Computed values

formula & space group & case & method & remark & formation energy [eV per atom] \\
\hline
AlCo3Rh3Ta & Amm2 & - & HSE & - & -0.1 \\
Rh3Ca2P & R-3m & - & DFT-LDA & doubtful: it includes the strain energy of another functional's geometry & -0.8 \\
ordered VReSe2.5Te1.5 & P3m1 & - & rev-vdW-DF2 & - & -0.3 \\
Cu4ScGd & Pmna & - & SevenNet-l3i5 (machine-learned potential) & - & -0.2 \\
ScSeTe & P-1 & - & SevenNet-l3i5 (machine-learned potential) & - & -1.2 \\
ZnGe3C2 & P3m1 & - & GGA-PBEsol & - & 0.8 \\
NaScS2O8 & C2/m & - & MACE-MPA-0 (machine-learned potential) & - & -2.2 \\
LuAsO4 & I41/amd & - & GGA-PBEsol & - & -2.4 \\
IrBaF6 & R-3m & - & RPA@r2SCAN & - & -2.6 \\
C2H10N2Se5 & P21212 & - & r2SCAN+D3(BJ) & - & -0.1 \\
Ga4In3BP8 & P3m1 & - & PET-OMAD-S (machine-learned potential) & - & -0.2 \\
ordered In0.5Al0.5BP2 & I-42m & - & RPA@r2SCAN & - & -0.2 \\
ordered Mg0.5Zn0.5LaIn & Cmcm & - & r2SCAN+SOC & - & -0.4 \\
ScKS2 & P63/mmc & - & GGA-PBEsol & - & -1.8 \\
InAgS2 & Ama2 & - & GGA-PBEsol & - & -0.4 \\
Cu3Fe & I4/mmm & - & SevenNet-l3i5 (machine-learned potential) & - & 0.2 \\
Cu2PtCo2Mn3 & Fmm2 & - & r²SCAN & doubtful: it relaxed to a cell whose proportions differ from the given one's by over 8% & -0.1 \\
Pd2Ge & P63/mmc & - & RPA@r2SCAN & - & -0.4 \\
TaMo2CN2 & P3m1 & - & WC & doubtful: it includes the strain energy of another functional's geometry & -0.6 \\
TaHf2S4Se2 & Cm & - & rev-vdW-DF2 & - & -1.4 \\
Na2SiSe3 & Cmc21 & - & HSE & - & -0.9 \\
InCdPt & P4/nmm & - & r²SCAN & - & -0.5 \\
CuIrTi2Zr2 & P4/mmm & - & r2SCAN+SOC & - & -0.4 \\
PbPdLa & P-6m2 & - & PET-OMAD-S (machine-learned potential) & - & -0.8 \\
Zn4Cd3Te7 & Cm & - & BEEF-vdW & doubtful: it includes the strain energy of another functional's geometry & -0.4 \\
Ga2Co2Tl2O9 & Pbam & - & PBE+U & - & -1.4 \\
Al3Ni5 & P3m1 & ferromagnetic & optPBE-vdW & - & -0.2 \\
AlIn4NSb4 & R3m & - & HSE & - & 0.1 \\
GaAl5Ag12 & P-62m & - & GGA-PBEsol & - & -0.1 \\
Ta3SiC & Cmcm & - & DFT-LDA & doubtful: it includes the strain energy of another functional's geometry & -0.7 \\
LaPt3 & Pm-3m & - & r²SCAN & - & -0.9 \\
Hf3Co4Ge4 & Immm & - & PET-OMat-S (machine-learned potential) & - & -0.6 \\